{"compound": "amorphous 1:3:2 indium-gallium-zinc oxide", "system": "O atom (of those within 4 Å) whose 1s level changes most at an O vacancy holding one H (charge -1; with two electrons trapped on metals)", "method": "HSE06 ΔSCF on r2SCAN geometries", "remark": "not checked against measurements; a learned potential made the glass; without the cell's charged background, about 0.2 eV higher per unit of positive charge; some sites may ionize in a larger cell; some sites aren't minima in HSE06; some sites include a lasting rearrangement of the glass; most sites are probably less stable than at charge +1", "core-level O 1s binding-energy shift (relative to its element's mean in the defect-free film, mean over 26 sites) [eV]": -0.43, "core-level O 1s binding-energy shift (relative to its element's mean in the defect-free film, lowest of 26 sites) [eV]": -1.21, "core-level O 1s binding-energy shift (relative to its element's mean in the defect-free film, highest of 26 sites) [eV]": 0.41, "core-level O 1s binding-energy shift (relative to its element's mean in the defect-free film, mean over the 7 sites where it's bonded to 2 Ga and 1 Zn) [eV]": -0.25, "core-level O 1s binding-energy shift (relative to its element's mean in the defect-free film, mean over the 3 sites where it's bonded to 1 Ga and 2 Zn) [eV]": -0.69, "core-level O 1s binding-energy shift (relative to its element's mean in the defect-free film, mean over the 3 sites where it's bonded to 1 In and 2 Ga) [eV]": -0.30}
{"compound": "migration of the C atom deeper into Al3Ti at its Al-terminated (110) surface", "system": "1.4 C atoms/nm², from the lowest-energy site within 2.15 Å below the surface to the lowest-energy site at a depth of 2.15–5 Å", "method": "r2SCAN+rVV10 on rescaled rev-vdW-DF2 geometries", "remark": "not checked against measurements; a whole plane shifted sideways, so it may depend on the slab's size", "overall barrier (without zero-point energy) [eV]": 2.27}
{"compound": "monoclinic zirconium oxide", "space_group": "P2_1/c", "system": "C atom occupying an O lattice site complexed with an Y atom occupying a Zr lattice site (C_O–Y_Zr), charge +2, spin 1/2, on the O site with 3 Zr at a mean 2.09 Å, about C1 symmetry, nucleus: Zr with 6 O at 2.07 to 2.24 Å and 1 C at 2.31 Å, 2.31 Å from the atom with the most spin", "method": "HSE06", "remark": "the isotropic part is numerically unsure by about 3 MHz; the isotropic part lacks core polarization", "isotropic ⁹¹Zr hyperfine coupling a [MHz]": -13.9}
{"compound": "HfZrO4", "space_group": "Pc", "system": "S on O's site, polar orthorhombic phase, Hf and Zr in alternate (001) planes, charge +1, spin 1/2, on the O site with 2 Hf and 1 Zr at a mean 2.11 Å, about C1 symmetry, nucleus: Zr with 6 O at 2.03 to 2.35 Å and 1 S at 2.50 Å, 2.5 Å from the atom with the most spin", "method": "HSE06", "remark": "this charge is never the stable one; the isotropic part is numerically unsure by about 3 MHz; the isotropic part lacks core polarization", "principal ⁹¹Zr hyperfine value (smallest in size) [MHz]": 7.32, "principal ⁹¹Zr hyperfine value (middle in size) [MHz]": 7.34, "principal ⁹¹Zr hyperfine value (largest in size) [MHz]": 7.94}
{"compound": "beta-Ga2O3", "space_group": "C2/m", "system": "interstitial N, neutral, 1 unpaired electron, 1e20 defects/cm³, axes b < c < a", "method": "HSE06 (partly with r2SCAN force constants) + T-matrix and Boltzmann transport", "remark": "the same calculation in r2SCAN missed its lab check; leaves out scattering by the defect's spin or reorientation", "lattice thermal conductivity at 300 K (along a) [W/(m K)]": 11.3, "lattice thermal conductivity at 300 K (along b) [W/(m K)]": 17.3, "lattice thermal conductivity at 300 K (perpendicular to a and b) [W/(m K)]": 15.1}
{"compound": "Si(111):H (1 H per top Si) + 3.5 HF/nm²", "system": "recoil ejection of F from the surface, 1.15 nm² slab at 0 K, F launched along the outward normal from 0.28 Å below the top atom, 1 bond to substrate Si", "method": "r2SCAN molecular dynamics", "remark": "this method missed its lab check on differences between elements' cohesive energies; may be off, as the trajectory didn't conserve energy well", "threshold recoil energy (at which the F leaves as F3Si) [eV]": 4.54}
{"compound": "amorphous oxide of In and Zn in the atomic ratio 5:1", "system": "In atom (bonded to 5 O and 1 H; to 5 O without the defect; 2.18 Å from the defect) at an O vacancy with one H 2.8 Å away (charge -1; as H on metal; the missing O was bonded to 3 In; the metals nearest to the vacant site are In at 1.5 Å, In at 1.9 Å, In at 2.3 Å, In at 2.8 Å and In at 3.4 Å)", "method": "r2SCAN", "remark": "such values missed their lab check, which had only other elements; a learned potential made the glass; metals trap two of the electrons, and in HSE06 such forms are almost never as stable as charge +1", "quadrupole coupling C_Q of ¹¹⁵In [MHz]": 193, "field-gradient asymmetry η": 0.70}
{"compound": "pristine CoSi2(111) terminated by a complete Si–Co–Si triple layer", "system": "C atom (in C4CoO4; bonded to O and Co, and to Co of the surface) of reacted Co2(CO)8 (split into 2 × C4CoO4 (on Co and Si)), surface coverage 0.91 nm⁻²", "method": "r2SCAN ΔSCF on r2SCAN+rVV10 geometries", "remark": "not checked against measurements; other products may be lower", "core-level C 1s binding-energy shift (relative to C bonded to O and Co in gaseous Co2(CO)8, a mean over 6 such atoms, after adding the adsorbate-free surface's work function) [eV]": -2.76, "initial-state part of the C 1s shift (relative to C bonded to O and Co in gaseous Co2(CO)8, a mean over 6 such atoms, after adding the adsorbate-free surface's work function) [eV]": 0.06, "final-state (screening) part of the C 1s shift (relative to C bonded to O and Co in gaseous Co2(CO)8, a mean over 6 such atoms, after adding the adsorbate-free surface's work function) [eV]": -2.82}
{"compound": "In2O3 in the amorphous phase", "system": "In atom (bonded to 5 O; 3.11 Å from the defect) at an O vacancy holding one H (charge +1; as H on metal; the missing O was bonded to 3 In; nearest metals In at 2.1 Å, In at 2.2 Å, In at 2.3 Å, In at 3.1 Å and In at 3.2 Å)", "method": "r2SCAN", "remark": "such values missed their lab check, which had only other elements; a learned potential made the glass", "quadrupole coupling C_Q of ¹¹⁵In [MHz]": -273, "field-gradient asymmetry η": 0.68}
{"compound": "clean Cu(100)", "system": "ordered monolayer of the thiol C11H25NS (R-SH → RS* + ½ H2, R = 11-aminoundecyl), 4.51 molecules/nm², 2 per cell", "method": "optB88-vdW on rev-vdW-DF2 geometries", "remark": "this kind of calculation missed its lab check; without the metal adatoms that real thiolates bind; such changes were mostly too negative; noisy by about 0.05 eV", "change in work function on coating [eV]": -2.05}
{"compound": "bare (10-10) β-Si3N4", "system": "Cl atom (bonded to Si, and to Si of the surface) of intact adsorbed SiMe3Cl, surface coverage 0.76 nm⁻²", "method": "PBEsol ΔSCF on r2SCAN+rVV10 geometries", "remark": "not checked against measurements; at best metastable, as a reacted form is lower", "core-level Cl 2p3/2 binding-energy shift (relative to Cl bonded to Si in gaseous SiMe3Cl) [eV]": 1.53}
{"compound": "SiH3(NMe2) adsorbed on AlN(10-10), with one F on each top Al and one H on each top N", "system": "not dissociated, surface concentration 1.08E14 cm-2", "method": "HSE06-D3//r2SCAN+rVV10", "remark": "not checked against measurements", "adsorption energy (negative if bound) [eV]": -0.59}